Calculated properties

crystal & system & functional & remark & result \\
\hline
amorphous gallium zinc oxide with an atomic Ga:Zn ratio of 2:1 & O atom (bonded to 1 Ga and 2 Zn; to 2 Ga and 2 Zn without the defect; 2.45 Å from the defect) at an O vacancy (charge 0; the missing O was bonded to 2 Ga and 2 Zn; nearest metals Zn at 1.6 Å, Zn at 1.6 Å, Ga at 1.9 Å, Ga at 2.5 Å and Ga at 3.5 Å) & LAK on r²SCAN geometries & such values missed their lab check; a learned potential made the glass & ¹⁷O quadrupole coupling C_Q (eQV_zz/h) 2.84 MHz \\
amorphous Ga$_2$O$_3$ (a-Ga$_2$O$_3$) & O atom (bonded to 3 Ga; 2.41 Å from the defect) at interstitial H (charge +1; as a hydroxyl; nearest metals Ga at 2.3 Å, Ga at 2.6 Å, Ga at 2.7 Å, Ga at 2.7 Å and Ga at 2.9 Å) & HSE06 on r²SCAN geometries & such values missed their lab check; a learned potential made the glass & ¹⁷O quadrupole coupling C_Q (eQV_zz/h) 4.56 MHz \\
amorphous gallium zinc oxide with an atomic Ga:Zn ratio of 5:1 & O atom (bonded to 2 Ga; to 2 Ga and 1 Zn without the defect; 1.47 Å from the defect) at interstitial H (charge +1; as a hydroxyl; nearest metals Ga at 2.3 Å, Zn at 2.3 Å, Ga at 2.7 Å, Ga at 3.0 Å and Ga at 3.6 Å) & LAK on r²SCAN geometries & such values missed their lab check; a learned potential made the glass; the sign means little, as η is near 1 & ¹⁷O quadrupole coupling C_Q (eQV_zz/h) -5.15 MHz \\
amorphous gallium zinc oxide with an atomic Ga:Zn ratio of 1:2 & O atom (bonded to 5 Zn; to 4 Zn without the defect; 3.20 Å from the defect) at interstitial H (charge +1; as a hydroxyl; nearest metals Zn at 2.4 Å, Zn at 2.5 Å, Ga at 2.6 Å, Zn at 2.7 Å and Ga at 3.4 Å) & LAK on r²SCAN geometries & such values missed their lab check; a learned potential made the glass; includes a lasting rearrangement of the glass & ¹⁷O quadrupole coupling C_Q (eQV_zz/h) 1.66 MHz \\
low-density non-crystalline InGaZnO$_4$ (mass density 5.53 g/cm³) & O atom (bonded to 2 Ga and 1 Zn; 2.73 Å from the defect) at interstitial H (charge -1; as H on metal; nearest metals Ga at 1.5 Å, Ga at 2.7 Å, Ga at 2.8 Å, Ga at 3.2 Å and Zn at 3.3 Å) & HSE06 on r²SCAN geometries & such values missed their lab check; a learned potential made the glass; usually not the lowest form at this charge; includes a lasting rearrangement of the glass & ¹⁷O quadrupole coupling C_Q (eQV_zz/h) 4.38 MHz \\
amorphous mixed oxide of indium, gallium and zinc in the atomic proportions 1:3:6 & O atom (bonded to 3 Ga and 1 Zn; 2.49 Å from the defect) at an O vacancy with one H 3.7 Å away (charge -1; as H on metal; the missing O was bonded to 1 Ga and 3 Zn; the metals nearest to the vacant site are Ga at 1.3 Å, Ga at 1.7 Å, Zn at 2.3 Å, Zn at 3.3 Å and Zn at 3.4 Å) & LAK on r²SCAN geometries & such values missed their lab check; a learned potential made the glass; metals trap two of the electrons, and in HSE06 such forms are almost never as stable as charge +1 & ¹⁷O quadrupole coupling C_Q (eQV_zz/h) 2.77 MHz \\
amorphous indium gallium oxide with an atomic In:Ga ratio of 1:5 & O atom (bonded to 1 In and 3 Ga at 1.89 to 2.20 Å), sample 4, generated by quenching, no defect introduced & HSE06 on r²SCAN geometries & such values missed their lab check; a learned potential made the glass & ¹⁷O quadrupole coupling C_Q (eQV_zz/h) 3.64 MHz \\
amorphous indium gallium oxide with an atomic In:Ga ratio of 1:1 & O atom (of a hydroxyl; neighbours In at 2.18 Å (which has 5 O), In at 2.18 Å (6 O), In at 2.39 Å (6 O); H at 0.976 Å; 0.98 Å from the defect) at interstitial H (charge +1; as a hydroxyl; nearest metals In at 2.5 Å, In at 2.6 Å, In at 2.7 Å, Ga at 2.8 Å and Ga at 2.8 Å) & DFT-r2SCAN & such values missed their lab check; a learned potential made the glass; includes a lasting rearrangement of the glass & ¹⁷O quadrupole coupling C_Q (eQV_zz/h) -5.27 MHz; quadrupolar asymmetry 0.56 \\